{"formula": "PaMn3Se6", "sg": "R3", "xc": "r2SCAN", "site moments (Pa) [μB]": 0.41}
{"formula": "U2PaTl2Se6", "sg": "C2/m", "xc": "r2SCAN+rVV10", "site moments (Pa) [μB]": 1.08, "site moments (U) [μB]": 2.57}
{"formula": "VSn2TlF8", "sg": "P-1", "xc": "r2SCAN+U", "site moments (V) [μB]": 1.54}
{"formula": "K4BiNp3S8", "sg": "R-3m", "xc": "r2SCAN+rVV10", "site moments (Np) [μB]": 3.67}
{"formula": "Fe3MnMo2", "sg": "P6_3/mmc", "xc": "r2SCAN", "site moments (Mo) [μB]": 0.04, "site moments (Mn) [μB]": 2.92}
{"formula": "UNi2Na2Se4", "sg": "P-1", "xc": "r2SCAN", "site moments (Ni) [μB]": 0.92, "site moments (U) [μB]": -2.01}
{"formula": "OsTl6F12", "sg": "P-1", "xc": "r2SCAN", "site moments (Os) [μB]": 0.99}
{"formula": "Tc2KRb3O8", "sg": "P-3m1", "xc": "r2SCAN", "site moments (Tc) [μB]": 0.41}
{"formula": "CrMn15O32", "sg": "C2/m", "xc": "r2SCAN+U", "site moments (Cr) [μB]": 1.81}
{"formula": "TiMgCsI6", "sg": "C2", "xc": "r2SCAN+U+rVV10", "site moments (Ti) [μB]": 0.96}
{"formula": "RhScY3", "sg": "C2/m", "xc": "r2SCAN", "site moments (Sc) [μB]": 0.10}
{"formula": "Gd2Mn2O7", "sg": "Fd-3m", "xc": "r2SCAN+U", "site moments (Gd) [μB]": 6.81, "site moments (Mn) [μB]": 2.74}
{"formula": "AlZnYCa", "sg": "P4mm", "xc": "r2SCAN", "site moments (Y) [μB]": 0.07}
{"formula": "BaAgMnSe3", "sg": "P21/m", "xc": "r2SCAN", "site moments (Mn) [μB]": 3.99}
{"formula": "VCrNaCl6", "sg": "P-31c", "xc": "r2SCAN+U", "site moments (Cr) [μB]": 2.83, "site moments (V) [μB]": 2.46}
{"formula": "Co2W4C", "sg": "Fd-3m", "xc": "r2SCAN", "site moments (Co) [μB]": 0.97}
{"formula": "Sc2Y3Ge3", "sg": "P6_3/mcm", "xc": "r2SCAN", "site moments (Y) [μB]": 0.04, "site moments (Sc) [μB]": 0.15}
{"formula": "Al2Ni9Cr", "sg": "P4/mmm", "xc": "r2SCAN", "site moments (Cr) [μB]": 2.27}
{"formula": "CoY3O6", "sg": "Cmc2_1", "xc": "r2SCAN+U", "site moments (Co) [μB]": 2.79}
{"formula": "BiSrBa2O6", "sg": "P-31c", "xc": "r2SCAN", "site moments (O) [μB]": 0.16}
{"formula": "MoFr2OF5", "sg": "I4mm", "xc": "r2SCAN+U", "site moments (Mo) [μB]": 0.46, "site moments (O) [μB]": -0.09}
{"formula": "Ni9Pd2Pt", "sg": "P4/mmm", "xc": "r2SCAN", "site moments (Pd) [μB]": 0.30, "site moments (Pt) [μB]": 0.38}
{"formula": "K3Y2CrSe6", "sg": "C2/m", "xc": "r2SCAN+rVV10", "site moments (Cr) [μB]": 3.02}
{"formula": "MgBa3", "sg": "Cmcm", "xc": "r2SCAN", "site moments (Mg) [μB]": -0.19}